Computed values

At the DFT-LDA level, Zr2Ga3Al3 (P-4m2) shows a formation energy from the elements of -0.51 eV per atom.

According to GGA-PBEsol, Nb3HfSi4 (Pmmn) has a formation energy from the elements of -0.45 eV per atom.

According to GGA-PBE, ZrHfC2O8 (I-4m2) (remark: doubtful: it includes the strain energy of another functional's geometry) has a formation energy from the elements of -2.30 eV per atom.

At the DFT-LDA level, Ge4SSeTe2 (C2/m) shows a formation energy from the elements of -0.16 eV per atom.

At the GGA-PBEsol level, HfTiSi (P6_3/mmc) shows a formation energy from the elements of -0.63 eV per atom.

At the GGA-PBE level, Nb3TaSi2C6 (P3m1) shows a formation energy from the elements of 0.00 eV per atom.

According to vdW-DF, WSnO5 (I4mm) has a formation energy from the elements of -1.73 eV per atom.

At the GGA-PBE level, Zn3Cd4Te7 (Imm2) shows a formation energy from the elements of -0.45 eV per atom.

At the GGA-PBE level, Fe3Pd7Ga4 (R3) shows a formation energy from the elements of -0.34 eV per atom.

At the r²SCAN+D3(BJ) level, H4CaMgO4 (C2/m) shows a formation energy from the elements of -1.95 eV per atom.

At the PET-OMat-S (machine-learned potential) level, InSc4BP6 (P3m1) shows a formation energy from the elements of -0.54 eV per atom.

At the SevenNet-0 (machine-learned potential) level, Ti2PbSrO6 (I-42m) shows a formation energy from the elements of -2.75 eV per atom.

At the SevenNet-0 (machine-learned potential) level, La2MgO4 (I4/mmm) shows a formation energy from the elements of -3.18 eV per atom.

According to PBE+D4, In2SeS (P-6m2) has a formation energy from the elements of -0.56 eV per atom.

At the GGA-PBEsol level, Co2RhNi (Cmmm) shows a formation energy from the elements of 0.06 eV per atom.

According to DFT-LDA, Fe2Pt2PdNi (Cm) has a formation energy from the elements of -0.09 eV per atom.